Computed values

DFT (LDA) gives ScSO in Cm (remark: doubtful: it includes the strain energy of another functional's geometry) a mixing enthalpy with respect to C2/m ScO2 and C2/m ScS2 of 94.62 meV/atom.
DFT-HSE06 gives Sc4S7O in Cm (remark: doubtful: it includes the strain energy of another functional's geometry) a mixing enthalpy with respect to C2/m ScO2 and C2/m ScS2 of 83.44 meV/atom.
DFT-r2SCAN gives Sc4S3O5 in Cm (remark: doubtful: the cell and its end members may not have kept one structure) a mixing enthalpy with respect to C2/m ScO2 and C2/m ScS2 of 20.56 meV/atom.